Cu in Fm-3m, cleavage through a sheet of interstitial F in the (100) plane, 3.92 F per nm² or 1 per 4 primitive cells of the plane, neutral cell, cut between atomic planes 1.79 Å apart by RPBE on rescaled r2SCAN geometries (remark: not checked against measurements) -> change in the rigid work of separation per F atom (from the pure crystal's) -2.27 eV, peak traction (in rigid separation, estimated at r2SCAN's peak opening) 9.71 GPa, relative change in the peak traction (from the pure crystal's, estimated at r2SCAN's peak opening) -46.8 %